{"formula": "splitting of chemisorbed Ti(CH₃)Cl₂ into adsorbed Ti(CH₃)Cl and a chlorine adatom on Si-terminated C54-type TiSi₂(111)", "xc": "rev-vdW-DF2", "stretched Ti-Cl bond length in the TS geometry (bond breaking) [angstrom]": 3.38, "abs(ν_imag) at the TS, rigid slab [1/cm]": 65, "Q_ads^TS (Bader, net) [e]": -0.47, "ZPVE correction to the forward barrier height [eV]": -0.01}